Simulation summary

## wurtzite GaN (P63mc), Cu on Ga's site, charge 0, spin 1, about Cs symmetry, nucleus: N with 3 Ga at 1.91 to 1.95 Å and 1 Cu at 1.96 Å, 1.96 Å from the atom with the most spin, mean of 2 alike
r2SCAN on HSE06 geometries results
remark: in a test radical the isotropic part was over 25% off the all-electron value
isotropic hyperfine parameter A_iso of ¹⁴N: 7.43 MHz
dipolar hyperfine coupling T of ¹⁴N (A∥ = A_iso + 2T): 2.89 MHz

## β-silicon nitride, Pt at the Si position, charge -3, spin 1/2, about C1 symmetry, nucleus: N with 2 Si at 1.66 to 1.67 Å and 1 Pt at 2.16 Å, 2.16 Å from the atom with the most spin
PBEsol on HSE06 geometries results
isotropic hyperfine parameter A_iso of ¹⁴N: 58.6 MHz
dipolar hyperfine coupling T of ¹⁴N (A∥ = A_iso + 2T): 9.02 MHz
¹⁴N nuclear quadrupole coupling constant: -2.47 MHz
net spin within the atom's Voronoi cell: 0.195 electrons